Compound  Case  Method  Remark  Mo 3d5/2 binding energy (referenced to the Fermi level, calibrated to one measured line) [eV]  XPS chemical shift of Mo 3d5/2 from the substrate component [eV]
Mo(110)-(2×1)-O (θ = 1/2, 3-fold hollow sites)  surface Mo atom (bonded to O and 10 Mo, and to S of the adsorbate; 1.1 Å below the adsorbate-free surface's top heavy atom) beside intact adsorbed PhSH, surface coverage 0.89 nm⁻²  RPBE ΔSCF on r2SCAN+rVV10 geometries  its lab check passed, but had no case like this  228.04  0.14